Simulation summary

crystal; space group; case; method; result
ordered Cd0.5Zn0.5Se (010); Cm, #8; 8.3-Å-thick slab; PBE; EA 4.0 eV
ordered AlAs0.25P0.75; P-43m, #215; -; LAK; "directional harmonic mean hole mass ⟨1/mh*⟩⁻¹ 0.354 m_e; G_Hill 54.09 GPa; Hill-averaged Young's modulus 134.2 GPa; ω_max(Γ) of the simulation cell 431.9 cm-1; mixing energy relative to AlP and AlAs in the F-43m structure 7.644 meV/atom; Hill-averaged Poisson ratio 0.240"
1T-PtSe2; P-3m1; sheet, 3 layers; PBE+D3(BJ); WF 4.7 eV
orthorhombic zinc silicon nitride (100); Pna21, #33; 7.9-Å-thick slab; PBEsol; E_vac − E_VBM 5.7 eV